Simulation summary

crystal, symmetry, theory, bulk modulus [GPa]
Y2ZrInN, P4/mmm, SevenNet-0 (machine-learned potential), 91
MgZrIrIn, F-43m, r2SCAN meta-GGA, 141
Sc2S2O6ClF, Pm, DFT (PBEsol), 50
Ti4WPd3, P4/mmm, PET-MAD-S 1.6 (machine-learned potential), 152
LiAgB2O4, I-4, DFT (PBEsol), 183
BeHgMg2Te4, R3m, MACE-MPA-0 (machine-learned potential), 41
BaCuBiTe3, P21/m, DFT (PBEsol), 33
Hf3AgAu2Zn6, Immm, r2SCAN meta-GGA, 129
In2GeS, I-42d, DFT-LDA, 54
MgZn4Se4Te, Imm2, PET-MAD-S 1.6 (machine-learned potential), 55
NbPtIn, F-43m, DFT (PBEsol), 167
Rb3KI8, Cm, DFT (PBEsol), 9
PN2Cl5, P1, PET-MAD-S 1.6+D3(BJ) (machine-learned potential), 6
HfNbO4, I-4m2, vdW-DF3-opt2, 171
HfPtS3Te, P3m1, rVV10, 39
Ti2AlRh, P4/mmm, DFT (PBEsol), 158